Calculated properties

When V<sub>Hg</sub><sup>0</sup> in LiHg<sub>3</sub> (space group P6<sub>3</sub>/mmc) (24-atom cell, Hg-rich growth conditions) is calculated with r2SCAN+D3(BJ) (remark: doubtful: it includes the strain energy of another functional's geometry), the defect formation enthalpy ΔH<sub>f</sub> is 0.65 eV.

When Os<sub>Nb</sub><sup>0</sup> in A15 Nb<sub>3</sub>Os (space group Pm-3n) (32-atom cell, Nb-rich growth conditions) is calculated with PBE, the defect formation enthalpy ΔH<sub>f</sub> is 1.37 eV.

When V<sub>Ti</sub><sup>0</sup> in TiTaWN<sub>3</sub> (space group P3m1) (24 atoms per supercell, pure elements as reference) is calculated with r2SCAN, the defect formation enthalpy ΔH<sub>f</sub> is 3.00 eV.

We ran PET-MAD-S 1.6 (machine-learned potential) on a neutral N vacancy (site 2 of 3) in Sc4InN5 (space group R-3m) (30-atom cell, from the pure elements) and found that its defect formation enthalpy ΔH<sub>f</sub> is 2.48 eV.

We ran PET-OMat-S (machine-learned potential) on Mo<sub>S</sub><sup>0</sup> in MoSSe (space group P-6m2) (24 atoms per supercell, pure elements as reference) (remark: doubtful: it includes the strain energy of another functional's geometry) and found that its defect formation enthalpy ΔH<sub>f</sub> is 4.76 eV.

When a neutral Cd vacancy (site 3 of 3) in MgCd3Zn2S6 (space group P1) (24-atom cell, from the pure elements) is calculated with SevenNet-0 (machine-learned potential), the defect formation enthalpy ΔH<sub>f</sub> is 3.35 eV.

We ran PBE+D3(BJ) on Sb<sub>i</sub><sup>0</sup> in ScSb<sub>3</sub>Se<sub>4</sub>Te<sub>2</sub> (space group Cm) (30 atoms per supercell, pure elements as reference) and found that its defect formation enthalpy ΔH<sub>f</sub> is 2.48 eV.

We ran PBE on V<sub>Rb</sub><sup>0</sup> in RbKRhF<sub>6</sub> (space group F-43m) (36 atoms per supercell, pure elements as reference) (remark: doubtful: it includes the strain energy of another functional's geometry) and found that its defect formation enthalpy ΔH<sub>f</sub> is 5.65 eV.